DFT results

According to BEEF-vdW, Au substituting for Co (site 3 of 3) in Mn2Fe9Co5 (P4/mmm) (1 in 10) has a density of states within about 0.4 eV of the Fermi level of 0.857 states/eV per atom, a spin polarisation near the Fermi level of -3.48 %, a net spin moment of the cell of 67.99 μB and a largest spin moment on one atom of 2.605 μB. At the r2SCAN+SOC level, Nb₅Ta₇ (Cmmm, No. 65) shows a density of states within about 0.4 eV of the Fermi level of 1.331 states/eV per atom. At the LDA level, HfMn₄V (F-43m, No. 216) shows a density of states within about 0.4 eV of the Fermi level of 1.598 states/eV per atom, a spin polarisation near the Fermi level of 10.59 % and a largest spin moment on one atom of 0.630 μB. According to r2SCAN, InPd₂ (Pnma, No. 62) has a density of states within about 0.4 eV of the Fermi level of 0.389 states/eV per atom.